First-principles data

With r²SCAN+U, we obtain for LaFeF6 [No. 225] a net magnetic moment μ of 0.00 μ_B/atom.

Calculations on AcPdScSe3 [No. 11] with DFT-r2SCAN yield an E_above_hull of 72 meV/atom, a cohesive energy of 4.98 eV atom⁻¹, a calculated density of 7.20 g/cm^3 and an energy of formation including the spin-orbit interaction of -1.766 eV atom⁻¹.

Calculations on BaSi2O4(OH)2·2H2O [P21/c] with DFT-r2SCAN yield a per-atom electron population of the occupied Ba(5p) states of 5.9, a DOS-weighted average of E − E_VBM over occupied Ba 5p states of -9.64 eV, a per-atom electron population of the occupied H(1s) states of 0.4, a DOS-weighted average of E − E_VBM over occupied H 1s states of -6.22 eV, a per-atom electron population of the occupied Si(3p) states of 0.9 and a DOS-weighted average of E − E_VBM over occupied Si 3p states of -4.18 eV.

With r²SCAN+U+rVV10, we obtain for Rb3MoO4 [No. 31] a formation enthalpy of -1.93 eV atom⁻¹.

As measured, Ca3Ga2P4 (C2/c) has a density of 3.174 g/cm³ (monoclinic, single crystal, 200 K, X-ray density). Calculations on Ca3Ga2P4 [No. 15] with DFT-r2SCAN yield a shear modulus μ of 37.0 GPa, an E of 92.2 GPa, a Poisson's ratio ν of 0.25, a calculated density of 3.18 g/cm^3, an inverse volume compressibility of 59.6 GPa and a universal elastic anisotropy index of 0.34.

With r²SCAN+U, we obtain for TlBaSrYCu2O7 [No. 6] a per-atom electron population of the occupied Tl(6s) states of 0.9, a DOS-weighted average of E − E_VBM over occupied Tl 6s states of -5.39 eV, a per-atom electron population of the occupied Tl(6p) states of 0.8, a DOS-weighted average of E − E_VBM over occupied Tl 6p states of -2.57 eV, a per-atom electron population of the occupied Ba(5p) states of 5.9 and a DOS-weighted average of E − E_VBM over occupied Ba 5p states of -11.00 eV.

With DFT-r2SCAN, we obtain for Ba3Rh2Sn3 [No. 63] an unscreened Drude plasma energy of 2.75 eV, a lowest principal unscreened plasma frequency of 1.73 eV, a lowest bulk plasmon energy of 10.73 eV, a plasmonic quality factor −ε_1/ε_2 at 633 nm of 0.10, an absorptance averaged over the solar spectrum in the opaque limit of 48 % and a VLT (10 nm film) of 41 %.

Calculations on Sc6NiRh2 [No. 69] with DFT-r2SCAN yield a formation enthalpy of -0.54 eV atom⁻¹.

Calculations on BaNi2Zn3 [No. 63] with DFT-r2SCAN yield a Ni NQCC (absolute value) of 14.5 MHz and a highest-frequency Ni NQR line of 7.28 MHz.

In the lab, Cr5Si3 (I4/mcm) shows a Debye temperature of 502 K (film, from parallel-resistor fit to resistivity curve, Bloch-Grüneisen resistivity fit). With DFT-r2SCAN, we obtain for D8m Cr5Si3 (remark: metallic, and in good metals electrons carry most of the heat) a bulk-to-shear modulus ratio of 1.12, a speed of sound (longitudinal) of 7.21 km/s, a transverse sound velocity of 4.60 km/s, an average speed of sound of 5.06 km/s, a Debye temp. of 654 K and a minimum lattice thermal conductivity κ_min of 1.7 W/(m K).

With DFT-r2SCAN, we obtain for Sc3Pd4In [No. 123] (remark: metallic, and in good metals electrons carry most of the heat) a bulk-to-shear modulus ratio of 3.31, a speed of sound (longitudinal) of 4.68 km/s, a transverse sound velocity of 2.17 km/s, an average speed of sound of 2.45 km/s, a Debye temp. of 280 K and a minimum lattice thermal conductivity κ_min of 0.74 W/(m K).

Calculations on Cs2CrCl4 [Cmce] with r²SCAN+U+rVV10 yield a net magnetic moment μ of 0.57 μ_B/atom.

Calculations on Ba3Nb2S7 [No. 139] with r²SCAN+rVV10 yield a ratio of absorption cross-section to particle volume for a small sphere suspended in water at wavelengths of 400 to 700 nm of 9.3 μm²/μm³ and a ratio of absorption cross-section to particle volume for a small sphere suspended in water at wavelengths of 700 to 1350 nm of 15 μm²/μm³.

With r²SCAN+rVV10 shifted to the HSE06 gap, we obtain for C30H22Co2N4O10 [P-1] a refractive index extrapolated to infinite wavelength of 1.80, an ε_inf of 3.25, a n at 589 nm of 1.85, a zero-frequency electronic birefringence Δn(0) of 0.277, an optical birefringence at 589 nm of 0.313 and an Abbe's number of 21.

With DFT-HSE06, we obtain for HgC12N6H8Cl2 [No. 2] a computed energy gap of 2.56 eV.

Calculations on TaZn3 [No. 221] with DFT-r2SCAN yield an unscreened Drude plasma energy of 4.84 eV, a lowest bulk plasmon energy of 15.50 eV, an absorptance averaged over the solar spectrum in the opaque limit of 51 %, a VLT (10 nm film) of 36 % and a mean interband ε″ (800–2500 nm) of 18.